We ran HISS on a sheet of GaBNP and found that its ionization energy is 6.22 eV.
We ran WC on the MgHg3S3Se(11-20) surface (R3m, rhombohedral) (10.4 Å slab) and found that its ionization energy is 5.60 eV.
We ran HISS on the (11-20) surface of ZnAlPS (R3m) (17.2 Å film) and found that its computed band gap is 3.00 eV.
We ran DFT-PBEsol on LaC8 (P6/mmm, hexagonal) and found that its density of states within about 0.4 eV of the Fermi level is 0.193 states/eV per atom, its shear modulus (Hill average) is 104.1 GPa, its Young's modulus (Hill average) is 263.1 GPa, its elastic constant C11 is 706.8 GPa, its elastic constant C12 is 114.5 GPa and its elastic constant C13 is 29.66 GPa.
We ran HSE12s on the Pt2AuZn6(100) surface (C2/m, monoclinic) (8.1 Å slab) and found that its computed band gap is 0.00 eV.
We ran hybrid DFT (HSE06) on the Ni3Ga2Al(110) surface (P4/mmm, tetragonal) (4.0 Å slab) and found that its work function is 4.80 eV.
When Sr2TeH2 (C2/m, monoclinic) is calculated with PET-OMat-S (machine-learned potential), the volume is 22.8 Å³ per atom.
When Rh5NiIn6 (P2/m) is calculated with PET-OMat-S (machine-learned potential) (remark: without LO-TO splitting), the highest zone-center phonon is 192 cm⁻¹.
When the Al2NP(11-20) surface (R3m, rhombohedral) (6.9 Å slab) is calculated with MACE-MPA-0 (machine-learned potential), the surface energy is 0.64 J/m².
We ran r2SCAN+SOC on the Nb2MoZn(110) surface (P4/mmm, tetragonal) (6.9 Å slab) and found that its work function is 4.63 eV.
We ran vdW-DF-cx on Cl substituting for O (Cl_O) (site 1 of 6) in 9M-BaIrO3 (on 1 of 18 sublattice sites) and found that its density of states within about 0.4 eV of the Fermi level is 0.475 states/eV per atom, its spin polarisation near the Fermi level is -0.98 %, its net spin moment of the cell is 0.220 μB and its largest spin moment on one atom is 0.097 μB.
We ran DFT (r2SCAN) on the Pd4AuSn(110) surface (C2/m, monoclinic) (14.2 Å slab) and found that its computed band gap is 0.00 eV.
When the KTaO3(110) surface (C2/c, monoclinic) (7.8 Å slab) is calculated with HISS, the electron affinity is 1.07 eV.
We ran DFT-PBEsol on the Y2ScN3(010) surface (Immm, orthorhombic) (4.8 Å slab) and found that its surface energy is 1.08 J/m².
When the (001) surface of HoTiGe (P4/nmm) (7.6 Å film) is calculated with DFT (r2SCAN) (remark: doubtful: the cell isn't fully relaxed), the computed band gap is 0.00 eV.
When a neutral Mo vacancy in a sheet of MnTeMoO6 (36-atom cell) is calculated with HISS (remark: doubtful), the electron affinity is 4.80 eV.